MnFeNi in I4mm, (110) slab, slab thickness = 5.2 Å by DFT-PBEsol => mean NN distance 2.403 angstrom, geometric slab thickness excluding atomic radii 4.065 angstrom, minimum interatomic distance 2.376 angstrom
RbLiO in P6_3/mmc, (11-20) slab, slab thickness = 6.8 Å by DFT (LDA) => surface energy per unit area 0.62 J/m^2